DFT results

Compound	Symmetry	Case	Theory	Thermopower at 900 K for a doping level of 1e+18 cm⁻³ [μV/K]	Thermopower at 900 K for a doping level of 1e+19 cm⁻³ [μV/K]	Thermopower at 900 K for a doping level of 1e+20 cm⁻³ [μV/K]	Thermopower at 900 K for a doping level of 1e+21 cm⁻³ [μV/K]
GST-225	Cm	holes	HSE06+SOC	-40	-36	13	96